{"compound": "Eu2FeH6", "space_group": "Fm-3m", "system": "-0.5% biaxial strain in the (001) plane", "method": "DFT (PBEsol)", "volume [Å3/atom]": 10.0}
{"compound": "TiNbSi2As2", "space_group": "P4mm", "method": "r2SCAN+SOC", "volume [Å3/atom]": 15.9}
{"compound": "Pb4ZnS4Se", "space_group": "R3m", "method": "r2SCAN+rVV10", "harmonic mean of the directional hole effective masses [m_0]": 0.720}
{"compound": "Ag2HgSiS2Te2", "space_group": "Fmm2", "method": "DFT-LDA", "formation energy from the elements [eV atom⁻¹]": -0.21}
{"compound": "Ta2RuAl", "space_group": "Immm", "system": "using the Mo2RuAl cell parameters", "method": "WC", "D(E) averaged from about 0.2 eV below to about 0.2 eV above EF [states/eV per atom]": 0.631, "Fermi velocity averaged over the Fermi surface [10⁵ m/s]": 4.150}
{"compound": "Sr2Bi2Se7", "space_group": "Imma", "method": "r2SCAN meta-GGA", "lowest ω_opt(Γ) (< 0 if imaginary) [cm^-1]": -152.2}
{"compound": "CrTiCoSi", "space_group": "F-43m", "system": "on the lattice of CrMnCoSi", "method": "DFT (PBEsol)", "D(E) averaged from about 0.2 eV below to about 0.2 eV above EF [states/eV per atom]": 0.979, "Fermi velocity averaged over the Fermi surface [10⁵ m/s]": 1.494, "electron spin polarization in an energy window around EF [%]": -82.52, "maximum spin magnetic moment on a single atom [μB]": 0.709}
{"compound": "HfAu4Ag", "space_group": "C2/m", "method": "AM05", "volume [Å3/atom]": 17.4}
{"compound": "MgAl2Se4", "space_group": "R-3m", "method": "BEEF-vdW", "formation energy from the elements [eV atom⁻¹]": -0.97}
{"compound": "MgMnNi4Au2N2", "space_group": "I4/mmm", "method": "DFT (PBEsol)", "remark": "not the ground state", "D(E) averaged from about 0.2 eV below to about 0.2 eV above EF [states/eV per atom]": 0.561, "electron spin polarization in an energy window around EF [%]": -6.05, "maximum spin magnetic moment on a single atom [μB]": 2.780}
{"compound": "Cd3S2Se", "space_group": "Immm", "system": "pressurized to 1.5 GPa", "method": "DFT (PBEsol)", "remark": "without LO-TO splitting", "top zone-centre optical mode [cm^-1]": 244}
{"compound": "HfSeTe", "space_group": "P-3m1", "method": "optB88-vdW", "remark": "without LO-TO splitting", "top zone-centre optical mode [cm^-1]": 206}